Calculated properties

With HSE06, we obtain for N on C's site with added H near the interface of nitrided SiO2 on the polar faces of 4H-SiC (Si-face 4H-SiC(0001)/nitrided SiO2 interface 1, 1.4 Å on the 4H-SiC side) (remark: one site in one model; not checked against measurements) a binding energy (positive if bound) relative to interstitial H 4.9 Å into the 4H-SiC (Fermi level at the CBM of 4H-SiC) of 0.84 eV.